First-principles data

crystal, case, functional, remark, lower limit of the base-10 logarithm of the rate of uptake on TiN(100) relative to that on Si₃N₄ at 350 °C, upper bound on log10(r_TiN(100)/r_Si₃N₄) at 350 °C
bare TiN(100) compared with a-Si₃N₄ terminated by 4.3 NH₂ and 4.3 NH groups per nm², "initial uptake of RuO4 after the inhibitor trimethoxy(propyl)silane (100 Pa; a layer with a one-molecule gap in each cell wherever it stays), precursor partial pressure 10 Pa", transition-state theory on optB88-vdW//r2SCAN+rVV10 (no better than guessing on published processes), "r2SCAN+rVV10 missed its lab check on sticking probabilities; first steps on ideal surfaces, not a film's selectivity; one patch of a glass that a learned potential made; the limits are for a further step that takes 1 s or no time; the slab has a lower form; this approach missed its lab check on selectivity", 6.7, 8.4